Calculated properties

- free-standing (110) slab of cubic (Fm-3m) ZrO$_2$ with 8 cation layers, H$_2$O adsorbed on both faces, 2 per 36 Å² on each: PBEsol on r²SCAN+rVV10 geometries (remark: not checked against measurements) bulk energy difference ΔE, parent phase minus monoclinic (P21/c) phase 143.3 meV per cation
- ZnEt2 adsorbed on bare amorphous InGaZnO4, coverage 0.86 per nm², intact: r²SCAN+rVV10 (remark: one small patch, and a learned potential made the glass; at best metastable, as a reacted form is lower in r2SCAN+rVV10) net QTAIM charge of the adsorbate 0.19 e, vacuum-level change caused by the adsorbate -0.69 eV
- L21 AlTiCu$_2$, after r2SCAN structural relaxation: DFT-PBEsol ⟨v$_F$⟩ 5.16 ×10⁵ m/s
- wurtzite GaN containing 4.17 at.% yttrium relative to total cations, zero stress, one Ga$_{46}$Y$_2$N$_{48}$ special quasirandom structure (SQS): DFT (LDA) (remark: not checked against measurements) longitudinal sound velocity v$_{33}$^D 7.82 km/s
- Pt(111) with adsorbed SiH$_2$OC(CH$_3$)(CHC(CH$_3$)(O)): r²SCAN+rVV10//rev-vdW-DF2 (remark: the same calculation in rev-vdW-DF2 missed its lab check; some starts fell apart, so it may be short-lived) energy of formation from CH$_4$(g), H$_2$O(g), SiH$_4$(g) and H$_2$(g) 2.63 eV
- a-InGaZnO (In:Ga:Zn = 3:2:1), H atom (no metal; nearest O at 2.77 and 2.83 Å; H at 0.766 Å) at an O vacancy holding two H (charge +1; as H2; the missing O was bonded to 2 In, 1 Ga and 1 Zn; nearest metals Ga at 2.0 Å, Zn at 2.6 Å, In at 2.8 Å, In at 3.1 Å and In at 3.6 Å): LAK on r²SCAN geometries (remark: not checked against measurements; a learned potential made the glass; it may ionize in a larger cell; this form is never the stable one in HSE06) A$_{iso}$(¹H) -31.5 MHz, ¹H hyperfine interaction along the principal axis of weakest coupling -3.2 MHz, intermediate-magnitude principal value of the ¹H hyperfine tensor -45.4 MHz, ¹H hyperfine interaction along the principal axis of strongest coupling -45.8 MHz
- OH/H-terminated Si(100)-(2×1) (one of each per dimer, all OH on the same side of the dimer row), band of the rock of CH3 bonded to Si (the highest in wavenumber of 3 such; 3 modes per cell) at the reacting site after the step O-H* + SiMe3(NMe2) → O-SiMe3* + HNMe2, cell area 1.2 nm²: DFT-PBEsol (remark: not checked against measurements; the product may have lower forms) IR band intensity per simulation cell (electric field along the surface normal) 68 km/mol
- an isolated pair of neutral Mn and Fe atoms, lowest electronic state found, spin-unrestricted: scalar-relativistic r²SCAN ⟨S²⟩ at 0.2 Å 1.36, ⟨S²⟩ at 0.25 Å 1.38, ⟨S²⟩ at 0.3 Å 0.76, ⟨S²⟩ at 0.35 Å 0.77, ⟨S²⟩ at 0.4 Å 0.76, ⟨S²⟩ at 0.45 Å 0.77
- single gas-phase pair of neutral Li and V atoms, lowest state found, E(AB) − E(A) − E(B): scalar-relativistic LDA (remark: not checked against measurements) pair potential V(r) at r = 0.3 Å 691.6 eV, pair potential V(r) at r = 0.35 Å 472.9 eV, pair potential V(r) at r = 0.4 Å 333.6 eV, pair potential V(r) at r = 0.45 Å 242.6 eV, pair potential V(r) at r = 0.5 Å 181.3 eV, pair potential V(r) at r = 0.6 Å 108.0 eV
- bare (0001) face of ruthenium, (benzene)(1,3-cyclohexadiene)ruthenium adsorbed on a full inhibitor layer of aniline (bound by aniline → C6H6N* + ½ H2; 1.9 per nm²), less one molecule per cell,, 1.57 nm² supercell: transition-state theory on r²SCAN+rVV10 (remark: not checked against measurements; with estimated vibrations) activation energy for molecular desorption from the Arrhenius equation at 250 °C 3.05 eV, log10 of the prefactor of molecular desorption in s⁻¹ at 250 °C 18.1, log10[k$_{des}$,mol (s⁻¹)] at 150 °C -18.2, log10[k$_{des}$,mol (s⁻¹)] at 250 °C -11.2, log10[k$_{des}$,mol (s⁻¹)] at 350 °C -6.6
- bare RuAl(110), surface Al atom (bonded to 6 Ru and 3 Al, and to Cl of the adsorbate; level with the adsorbate-free surface's top heavy atom) beside reacted SiMe3Cl (split into C2H6Si (on Ru), CH3 (on Ru) and Cl (on Al and Ru)), coverage 1.00 per nm²: r²SCAN on r²SCAN+rVV10 geometries (remark: other products may be lower) atoms-in-molecules (AIM) charge on Al in the ground state 1.85 e, Bader charge on Al in the core-hole state, including the charge of the hole 0.52 e
- one Ni atom on free-standing pristine monolayer GaS, where it lands, in a periodic sheet of 64 atoms: r²SCAN+rVV10 highest occupied eigenvalue aligned to the electrostatic vacuum potential on the atom's side -5.95 eV, ε$_{LUMO}$ relative to E$_{vac}$ on the atom's side -3.75 eV
- hydroxylated anatase TiO2(001), with 4.7 terminal OH per nm², reaction (O)2TiCl2* + H2O → (O)2TiCl(OH)* + HCl (co-reactant's ligand exchange; following O-H* + TiCl4 → O-TiCl3* + HCl and then O-H* + O-TiCl3* → (O)2TiCl2* + HCl; the grafted Ti is bonded to two O of the surface), 1.28 nm² cell: transition-state theory on HSE06-D3(BJ)//r²SCAN+rVV10 (remark: r2SCAN+rVV10 missed its lab check on barriers; the products lie above the transition state) lg(r/s⁻¹) per free surface site, gas → TS, 1 Torr, 100 °C 2.4, lg(r/s⁻¹) per free surface site, gas → TS, 1 Torr, 200 °C 2.1, lg(r/s⁻¹) per free surface site, gas → TS, 1 Torr, 300 °C 2.0, lg(r/s⁻¹) per free surface site, gas → TS, 1 Torr, 400 °C 1.9, log10[k(100 °C)/s⁻¹], starting from the adsorbed state 5.8, log10[k(200 °C)/s⁻¹], starting from the adsorbed state 7.2
- single W-for-Si substitution 3.0 Å under the mixed Co–Si termination of CoSi(100): RPBE on rescaled rev-vdW-DF2 geometries (remark: the same calculation in rev-vdW-DF2 missed its lab check on pure metals) E$_{segr}$ from a like site at 4.4 Å depth to this site (negative if exothermic) -0.05 eV
- Cl substituting for Al at the coincidence interface of Al3Sc(111) with Ru(0001), one solute atom per 0.87 nm², matched at 3:13 surface cells, rotated by 16.1°, Ru strained by 2.7% and 2.7%: DFT-PBEsol (remark: the same calculation in r2SCAN missed its lab check; an idealized interface, with no sites tried inside the Ru; the two sides sheared, so it depends on the coverage; the conductor would break within itself first) solute-induced change in the work of separation per solute atom in the Rice-Wang model, solute on the Al$_3$Sc side after fracture (negative = embrittling) -1.92 eV
- perovskite cell of 4 SrTiO$_3$ units with 1 of its titanium atoms replaced by hafnium, (001) film commensurately strained to SrRuO$_3$, P1 symmetry, pseudocubic coordinates with a ≤ b: DFT-PBEsol (remark: not checked against measurements; functionals give different space groups; for one orientation of the dopants; omits the quantum motion that keeps real SrTiO3 non-polar; includes local shifts around the defects) mean Ti polar displacement ⟨u$_a$⟩ 0.011 Å, mean polar off-centring of titanium along the b axis 0.010 Å, mean polar displacement Δ_Ti along c 0.091 Å
- single Sn atom on a suspended 1T-PtSe$_2$ monolayer containing a single Pt vacancy: RPBE on r²SCAN+rVV10 geometries (remark: the same calculation in r2SCAN+rVV10 missed its lab check; the atom pulls one of the sheet's from its place; a much deeper state that heals the lattice may be missing; a lower state that displaces an atom of the sheet isn't counted) E$_{sheet}$ + E$_{free}$ atom − E$_{sheet}$+atom at the most stable site 2.81 eV, relative energy of the deepest site (zero: adatom on pristine sheet) -1.74 eV
- HF attack on a ScF$_2$(H$_2$O)-OSc(OH)$_2$(H$_2$O) cluster representing Sc$_2$O$_3$ with Sc–O bond rupture in aqueous medium, plus 3 explicit H2O, etchant conc. 1 M, route beginning with attachment of the incoming group to the metal: ωB97M-V/C-PCM//B3LYP-D4 (remark: this method missed its lab check; the change with temperature is unreliable; rough, as its top isn't a saddle; the metal has fewer neighbors than in many solids, so may react far more easily than its film; the metal may hold too few waters; ωB97M-V's barriers on metals are below measured ones; forms with a further bridge, which can be much lower, were left out) log10 of the per-bond transition state theory rate in s⁻¹ at 80 °C in 1 M etchant 3.2
- 4H-carborundum, substitutional F impurity at the C site, at the k site of the C sublattice, magnetization 1 μB (charge state 0) and 0 μB (charge state -1), metastable geometry in charge state -1: HISS (remark: such barriers missed their lab check, and real ones can be far lower) height of the crossing point above the initial-state minimum in the configuration coordinate diagram, electron capture at q = 0 0.07 eV, Marcus electron-capture barrier, q = 0 0.07 eV
- amorphous HfO$_2$ surface with an OH density of 6.7 nm⁻², reaction O-[C5H13O2Si]* + MoO2Cl2 → O-MoO2Cl* + [C5H13O2Si]Cl* at a full inhibitor layer of trimethoxy(propyl)silane (bound by Si(nPr)(OMe)3 + H* → SiC5H13O2* + CH4O; 2.5 per nm²), less one molecule per cell,, 1.19 nm² supercell: r²SCAN+rVV10 (remark: one patch of a glass that a learned potential made) reacting Si···Cl separation at the transition state 4.29 Å, reacting Mo···O separation at the transition state 3.04 Å, reacting Si···O separation at the transition state 1.61 Å, reacting Mo···Cl separation at the transition state 2.35 Å
- the gas-phase dissociative ionization e⁻ + Al(NEt2)3 → Al(NEt2)2⁺ + NEt2 + 2 e⁻: ωB97M-V//ωB97X-D3(BJ) (remark: not checked against measurements) thermochemical onset at 0 K 9.40 eV
- C15 Pd$_2$Ca (Fd-3m), after r2SCAN structural relaxation: LAK ρ₀ × λ, isotropic constant electron mean free path 18.6 ×10⁻¹⁶ Ω m²
- aqueous conversion of [YCl(OH)(H2O)6]⁺ (dodecahedral, singlet) to [YCl(OH)(H2O)5]⁺ (pentagonal bipyramidal, singlet), water gained or lost referenced to the liquid: PBE0-D3(BJ)/SMD//B3LYP-D4 with no outer waters (remark: not checked against measurements) standard Gibbs energy difference (products − reactants) at 25 °C 0.2 kJ/mol
- cubic strontium titanium trioxide (Pm-3m), substitutional Ni impurity at the Sr site: r²SCAN with HSE06 band edges (remark: this method missed its lab check) most positive stable charge state 2 e, lower limit of the stable charge states -1 e
- a-InGaZnO (In:Ga:Zn = 4:2:3), O atom (bonded to 1 In, 1 Ga and 1 Zn; 2.73 Å from the defect) at an O vacancy holding two H (charge +2; as one H on metal and a hydroxyl; the missing O was bonded to 2 In and 2 Ga; nearest metals Ga at 1.8 Å, Ga at 2.2 Å, In at 2.4 Å, In at 2.5 Å and Zn at 3.5 Å): DFT-r2SCAN (remark: such values missed their lab check; a learned potential made the glass) nuclear quadrupole coupling constant C_Q of ¹⁷O 5.30 MHz, electric field gradient asymmetry parameter 0.70
- zinc blende gallium monophosphide, Al in an interstitial position, at the chemical-potential limit giving the lowest formation energy, Δμ(Al) = -0.44 eV (elemental reference): r²SCAN with HSE06 band edges (remark: a lower state may be missing; an unsure finite-size correction; not checked against measurements) formation energy at the VBM for charge state +3 1.19 eV
- P adatom defect in free-standing monolayer h-BN: rev-vdW-DF2 (remark: the conduction band edge is a weakly bound state; such values missed their lab check) (+1/0) donor level below the conduction band 4.14 eV, (0/-1) acceptor level below the conduction band 1.38 eV
- H$_2$ adsorbed on the hydroxylated α-Al$_2$O$_3$ (0001) surface (15.3 bridging OH nm⁻²), non-dissociative adsorption, θ = 0.73 nm⁻²: ωB97M-V//r²SCAN+rVV10 (remark: not checked against measurements) E$_{ad}$ (negative values indicate attraction to the surface) -0.09 eV
- amorphous In-Ga mixed oxide with a molar In-to-Ga ratio of 2:1, O atom (neighbours Ga at 1.84 Å (which has 4 O), In at 2.13 Å (5 O), In at 2.28 Å (5 O), In at 2.29 Å (6 O); 2.7 Å from the defect) at an O vacancy holding one H (charge +1; as H on metal; the missing O was bonded to 2 In and 1 Ga; nearest metals In at 2.0 Å, In at 2.1 Å, Ga at 2.8 Å, In at 3.1 Å and Ga at 3.2 Å): DFT-r2SCAN (remark: not checked against measurements; a learned potential made the glass; includes a lasting rearrangement of the glass; without the cell's charged background, about 0.2 eV higher per unit of positive charge; with the core hole its sign may differ) initial-state ΔBE(O 1s) vs. the O mean in the defect-free film 0.50 eV, initial-state chemical shift of the O 1s XPS binding energy from the same atom's defect-free value 0.42 eV
- α-gallium mononitride, substitutional W impurity at the Ga site: DD-RSH-CAM zero-phonon line for electron capture in charge state +3 1.84 eV, Franck–Condon relaxation energy on electron trapping by the +3 charge state 0.60 eV, average phonon energy for electron capture in charge state +3 93 meV, lower-bound estimate of the Huang–Rhys parameter S for electron trapping in charge state +3 6.5, classical barrier for electron capture by multiphonon emission at a center of charge +3 0.63 eV, peak emission energy E$_{em}$ for electron capture at charge +3 (if radiative) 1.24 eV
- layer of SiH$_3$ adsorbed on the silicon-terminated (021) face of ZrSi$_2$ (indexed with c < a < b), surface cell area 0.92 nm²: rev-vdW-DF2 (remark: not checked against measurements; at best metastable in rev-vdW-DF2) ΔE$_f$ per adsorbate at 8.7 nm^-2 vs. SiH$_4$(g) and H$_2$(g), mean -0.29 eV, ΔE$_f$ per adsorbate at 9.8 nm^-2 vs. SiH$_4$(g) and H$_2$(g), mean -0.09 eV
- ZrO$_2$:Mg (3.12 cat%) in the monoclinic P21/c phase with compensating V_O on 1.56% of sites, polar-phase (111) in-plane lattice, ε$_∥$ = +2%, this phase in its lowest-energy epitaxial orientation, single quasirandom Zr$_{31}$MgO$_{63}$ supercell: r²SCAN+rVV10 theoretical density 5.905 g/cm³, effective frequency of the polar lattice vibrations 339 1/cm